First-principles data

compound; symmetry; method; n∞; electronic part of the relative permittivity (εel); refractive index n (λ = 589 nm); static electronic birefringence; optical anisotropy Δn (589 nm); optical absorption edge at 1 μm⁻¹ (direct transitions only) [eV]
K4NiAs2; R-3m; r2SCAN+rVV10 shifted to the HSE06 gap; 2.27; 5.14; 2.60; 0.669; 2.039; 1.77
LaSeS; P2₁/c, #14; r2SCAN shifted to the HSE06 gap; 3.21; 10.3; 3.67; 0.879; 1.132; 1.77